Formula, Symmetry, Case, Theory, Remark, Result
Co7 W1, P6̄m2, (0001) facet, r2SCAN, -, surface energy 2.35 J/m²
barite-type CaSO₄, -, (001) facet, r2SCAN, -, ionization potential 7.65 eV
triclinic NiV₂O₆, -, -, r2SCAN+U+rVV10, -, bulk modulus 114 GPa
NdFe6Ga6, Immm, compare: mixture, RPBE, 4f levels left out, volume in RPBE 15.00 Å³ per atom; formation energy in RPBE -0.263 eV per atom
Zr2N2S, P63/mmc, -, r2SCAN, -, formation energy -1.98 eV per atom
Ba5 Se8 Y3, R3̄m, -, r2SCAN, -, shear modulus 30 GPa; Young's modulus 77 GPa
Lu2 O7 V2, P1̄, -, r2SCAN+U, -, volume 13.9 Å³ per atom
Zr2Ru5Si3, R-3m, (10-17) surface, r2SCAN, -, surface energy 2.20 J/m²